Simulation summary

compound & symmetry & system & theory & result \\
\hline
W2Re & Fmmm & (001) surface, 6.6 Å film & DFT (LDA) & ⟨d_NN⟩ 2.626 Å; z_max − z_min of the slab's atomic positions 4.234 Å; minimum interatomic distance 2.626 Å \\
SnO (tin(II) oxide) & Pmn2_1 & nanosheet, 1-layer slab & r²SCAN+rVV10 & ⟨d_NN⟩ 2.112 Å; vertical distance between the top and bottom atoms 2.642 Å; unit-cell parameter a 3.328 Å \\
orthorhombic NiGe & Pnma & (100) surface, 5.4 Å film & DFT-PBE & ⟨d_NN⟩ 2.356 Å; z_max − z_min of the slab's atomic positions 4.879 Å; minimum interatomic distance 2.315 Å \\
WSiC2(11-20) & P6_3mc & 7.8 Å thin film & DFT-PBE & ⟨d_NN⟩ 1.902 Å; z_max − z_min of the slab's atomic positions 6.427 Å; minimum interatomic distance 1.810 Å \\
TiPdSi2(010) & P2_1/m & 3.5 Å thin film & DFT-PBEsol & ⟨d_NN⟩ 2.454 Å; z_max − z_min of the slab's atomic positions 2.173 Å; minimum interatomic distance 2.316 Å \\
WP & P-6m2 & (11-20) surface, 6.4 Å film & DFT-PBEsol & ⟨d_NN⟩ 2.404 Å; z_max − z_min of the slab's atomic positions 5.174 Å; minimum interatomic distance 2.362 Å \\
Ni3Sn & P63/mmc & (0001) surface, 10.5 Å film & DFT-PBEsol & ⟨d_NN⟩ 2.514 Å; z_max − z_min of the slab's atomic positions 8.714 Å; minimum interatomic distance 2.478 Å \\
Sr2ZrTiO6(100) & I4/m & 8.5 Å thin film & DFT-PBE & ⟨d_NN⟩ 2.060 Å; z_max − z_min of the slab's atomic positions 7.729 Å; minimum interatomic distance 1.769 Å \\
Heusler Co2MnGa & Fm-3m & (110) surface, 8.1 Å film & DFT-PBE & ⟨d_NN⟩ 2.436 Å; z_max − z_min of the slab's atomic positions 6.351 Å; minimum interatomic distance 2.393 Å \\
VRuSi(110) & F-43m & 10.0 Å thin film & DFT-PBEsol & ⟨d_NN⟩ 2.387 Å; z_max − z_min of the slab's atomic positions 8.040 Å; minimum interatomic distance 2.327 Å \\
delta′-Ti2N & I41/amd & (100) surface, 4.1 Å film & DFT-PBEsol & ⟨d_NN⟩ 2.043 Å; z_max − z_min of the slab's atomic positions 2.353 Å; minimum interatomic distance 2.040 Å \\
HfSSe & - & nanosheet & DFT-PBEsol & ⟨d_NN⟩ 2.569 Å; vertical distance between the top and bottom atoms 3.199 Å; unit-cell parameter a 3.659 Å; average distance d_avg from Hf to the 6 nearest atoms 2.596 Å \\